Computed values

We ran DD-PBE0 on HSE06 geometries on the C-vacancy pair (C_O–v_O) in HfO₂ (No. 29) (charge +1, spin 1/2, on the O site with 4 Hf at a mean 2.18 Å and the O site with 4 Hf at a mean 2.18 Å, about C1 symmetry, nucleus: O with 3 Hf at 2.03 to 2.13 Å, 2.78 Å from the atom with the most spin) (remark: this charge is never the stable one; the electron may be partly the host's own) and found that its a_iso(¹⁷O) is -12.4 MHz, its A_dip(¹⁷O) (A∥ = A_iso + 2A_dip) is -6.64 MHz, its ¹⁷O NQCC is 1.56 MHz and its net unpaired spin inside the atomic Voronoi polyhedron is 0.044 electrons.